Computed values

| crystal | system | theory | remark | result |
|---|---|---|---|---|
| slab model of the orthorhombic Pca21 Hf0.5Zr0.5O2 (011) surface (free-standing, 7 cation layers) | spontaneous polarization along c, Hf/Zr/Hf/Zr plane sequence, bare slab | one-shot HSE06 on r2SCAN+rVV10 orbitals and geometries | not checked against measurements; it may have no barrier to the lower form; only metastable; the k-mesh can miss a band edge | electron affinity (from the bulk band edge, polarization's positive face) 0.42 eV; electron affinity (from the bulk band edge, polarization's negative face) 2.25 eV |
| slab model of the orthorhombic Pca21 HfO2 (011) surface (free-standing, 8 cation layers) | c as the polar axis, uptake of 1 H2O per surface plus transfer of 1 H⁺ from the positive to the negative surface, cell area 37 Å² | r2SCAN+rVV10 | not checked against measurements; sensitive to the arrangement of H; the k-mesh can miss a band edge | electron affinity (from the bulk band edge, polarization's positive face) 2.48 eV; electron affinity (from the bulk band edge, polarization's negative face) 2.14 eV |
| isolated slab with 8 metal-atom layers built from bulk P21/c ZrO2 in the (110) orientation | 1×2 lateral cell, bare surfaces | r2SCAN+rVV10 | not checked against measurements; the k-mesh can miss a band edge | electron affinity (from the bulk band edge, mean of both faces) 1.94 eV |